Crystal & Space group & Functional & Remark & Energy of mixing from Cs4IrO4 and Cs4IrS4 in the C2/m structure [meV/atom] \\
\hline
Cs4IrSO3 & Cm & GGA-PBEsol & doubtful: the cell and its end members may not have kept one structure & 5.718 \\